1. O4SnZr (space group I4_1md, no. 109): HSE06 hole effective mass (harmonic mean over directions) 1.716 mₑ, energy of mixing ΔE_mix (reference states: SnO2 and ZrO2, both in space group P42/mnm) 34.28 meV/atom
2. Y4Cu4O4SeS3 (space group I4mm): PBEsol hole effective mass (harmonic mean over directions) 0.679 mₑ, modulus of rigidity (Hill average) 43.71 GPa, modulus of elasticity (Hill average) 114.3 GPa, highest Γ-point phonon frequency of the simulation cell 607.3 cm^-1, energy of mixing ΔE_mix (reference states: YCuOSe and YCuOS, both in space group P4/nmm) 1.648 meV/atom, Poisson's ratio (Voigt–Reuss–Hill average) 0.307
3. AgLiO4S (space group I-4, no. 82): r2SCAN (remark: doubtful) hole effective mass (harmonic mean over directions) 8.036 mₑ
4. Hg3Te5Zn2 (space group C2, no. 5): r²SCAN+D3(BJ) hole effective mass (harmonic mean over directions) 0.091 mₑ
5. AlGaSSe2 (space group Cc, no. 9): r2SCAN hole effective mass (harmonic mean over directions) 0.627 mₑ
6. Cl3INV (space group P-1, no. 2), two-dimensional structure, 1 layer: HLE17 (remark: doubtful) hole effective mass (harmonic mean over directions) 1.961 mₑ
7. As2B4GaP2Sb (space group P1, no. 1): PBEsol hole effective mass (harmonic mean over directions) 0.253 mₑ, energy of mixing ΔE_mix (reference states: GaB4P4Sb and GaB4As4Sb, both in space group I-4) 2.516 meV/atom
8. AgBiP2Se6 (space group R-3, no. 148), two-dimensional structure, 2 layers: r²SCAN+rVV10 hole effective mass (harmonic mean over directions) 1.116 mₑ